| formula | symmetry | case | theory | remark | result |
|---|---|---|---|---|---|
| 2H-MoTe2 | P63/mmc | electrons | r2SCAN with spin–orbit coupling | The undoped crystal's own electrons and holes change the coefficient by 10 μV/K or more up to 10¹⁹ per cm³ at 900 K, and the second set's often at heavier doping and lower temperature too. Those values hang on the gap, and on giving electrons and holes the same relaxation time. r2SCAN usually makes a gap too narrow. HSE06 gives these bands a gap of 1.15 eV | Seebeck coefficient at 600 K (doping 1e+18 per cm³) -692 μV/K; Seebeck coefficient at 600 K (doping 1e+19 per cm³) -497 μV/K; Seebeck coefficient at 600 K (doping 1e+20 per cm³) -303 μV/K; Seebeck coefficient at 600 K (doping 1e+21 per cm³) -131 μV/K |
| nabimusaite (KCa12Si4O18(SO4)2F) | - | for T = 300 K | r2SCAN | - | frequency below which heat is carried (50%) 53 cm-1; frequency below which heat is carried (90%) 186 cm-1 |
| GdCuO3 | Pnma | - | r2SCAN | - | energy of formation -2.2 eV per atom |
| Rb1 Sb2 | #12 | - | r2SCAN+rVV10 | without LO-TO splitting | top optical phonon 185 cm⁻¹ |
| Ga5 La3 O14 Si1 | #143 | electrons | r2SCAN with spin–orbit coupling | - | Seebeck coefficient at 600 K (doping 1e+18 per cm³) -478 μV/K; Seebeck coefficient at 600 K (doping 1e+19 per cm³) -283 μV/K; Seebeck coefficient at 600 K (doping 1e+20 per cm³) -114 μV/K |
| Cu2 Mg1 Rh4 S8 | #166 | electrons | r2SCAN with spin–orbit coupling | The undoped crystal's own electrons and holes change the coefficient by 10 μV/K or more up to 10¹⁸ per cm³ at 300 K, up to 10¹⁹ at 600 K and up to 10²⁰ at 900 K, and the second set's often at heavier doping and lower temperature too. Those values hang on the gap, and on giving electrons and holes the same relaxation time. r2SCAN usually makes a gap too narrow. HSE06 gives these bands a gap of 0.98 eV | Seebeck coefficient at 300 K (doping 1e+18 per cm³) -517 μV/K; Seebeck coefficient at 300 K (doping 1e+19 per cm³) -337 μV/K; Seebeck coefficient at 300 K (doping 1e+20 per cm³) -155 μV/K; Seebeck coefficient at 300 K (doping 1e+21 per cm³) -42 μV/K |
| Nb1 O4 Zr1 | #109 | - | PBEsol+U | signs depend on the cell's orientation | piezoelectric strain coefficient (d15) 2.4 pC/N; piezoelectric strain coefficient (d31) 0.7 pC/N; piezoelectric strain coefficient (d33) -0.8 pC/N |
| ordered Sr3.5Ca0.5IrO6 | #155 | - | PBEsol+U | without LO-TO splitting | top optical phonon 596 cm⁻¹ |
| S2 Se2 Sn3 | #12 | electrons | HSE06 with spin–orbit coupling | - | Seebeck coefficient at 300 K (doping 1e+18 per cm³) -420 μV/K; Seebeck coefficient at 300 K (doping 1e+19 per cm³) -226 μV/K; Seebeck coefficient at 300 K (doping 1e+20 per cm³) -69 μV/K; Seebeck coefficient at 300 K (doping 1e+21 per cm³) -40 μV/K |
| KOH·H2O | #14 | - | r2SCAN | - | strongest infrared line 2630 cm-1; strongest infrared line's intensity 3269 km/mol; total infrared intensity 6480 km/mol; highest polar longitudinal frequency 3683 cm-1 |
| SrCuSbOSe2 | P21/m | at 300 K | r2SCAN | - | frequency below which heat is carried in 100 nm grains (50%) 40 cm-1; frequency below which heat is carried in 100 nm grains (90%) 120 cm-1 |
| Zn3BeTe4 | P-43m | - | r2SCAN | - | powder d 29.5 pm/V; largest d with pump and harmonic polarised alike 40.4 pm/V; refractive index 2.754; Miller ratio 0.104 pm/V |